First-principles data

According to DFT (r2SCAN), La6Ag5Ga [Immm] has a reflectivity at 450 nm of 49 %, a reflectivity at 550 nm of 52 %, a reflectivity at 633 nm of 56 % and a reflectivity at 650 nm of 57 %.

According to DFT (r2SCAN), ErS$_{2}$ [No. 129] has an average Bader charge of Er of 1.96 e and an average Bader charge of S of -0.98 e.

According to DFT (r2SCAN), Mg$_{5}$Pd [No. 189] has an unscreened Drude plasma energy of 6.73 eV, a lowest plasmon energy of 11.00 eV, a −Re(ε)/Im(ε) at a wavelength of 633 nm of 0.89, a solar absorptivity of the opaque material of 24 %, a luminous transmittance T$_{lum}$ for a 10 nm thin film of 19 % and a hyperbolic bandwidth of 0.00 eV.

At the r2SCAN+U+rVV10 level, Br$_{5}$CsMgMn [No. 15] shows an electron DOS effective mass of 0.55 mₑ, an effective DOS N$_{c}$ (T = 300 K) of 1e+19 cm⁻³, an energy separation to the next conduction band of the same spin of 0.24 eV, a hole effective mass of 9.2 mₑ, a density of states effective mass of holes of 7.2 mₑ and a hole effective density of states (Nv) at 300 K of 4.8e+20 cm⁻³.

At the r2SCAN+U+rVV10 level, C$_{2}$H$_{6}$KO$_{10}$P$_{2}$V$_{2}$ [No. 2] shows a ⟨V$_{Bader}$⟩(K) of 20.5 Å³, a ⟨V$_{Bader}$⟩(V) of 7.2 Å³, a ⟨V$_{Bader}$⟩(H) of 5.0 Å³, a ⟨V$_{Bader}$⟩(C) of 10.4 Å³, a ⟨V$_{Bader}$⟩(P) of 3.4 Å³ and a ⟨V$_{Bader}$⟩(O) of 15.9 Å³.

At the r2SCAN+rVV10 level, AlBiCu$_{2}$Se$_{4}$ [No. 121] shows a per-atom electron population of the occupied Se(4p) states of 4.7 and a band center ε_4p − E$_{VBM}$ of occupied Se states of -3.67 eV.

At the DFT (r2SCAN) level, Co$_{4}$CuNiS$_{8}$ [No. 216] shows a shear elastic modulus of 48.3 GPa, a Young's modulus of elasticity of 126 GPa, a Poisson's coefficient ν of 0.31, a theoretical density of 4.93 g/cc, a K of 109 GPa and a universal anisotropy factor A$_{U}$ of 0.04.

According to r2SCAN+rVV10, C$_{15}$H$_{13}$BrO$_{4}$ [No. 2] has a Br-site V$_{zz}$ of 72.6 ×10²¹ V/m², an electric field gradient asymmetry η at the bromine nucleus of 0.12, a Br quadrupolar coupling magnitude of 542 MHz and a highest-frequency Br NQR line of 272 MHz.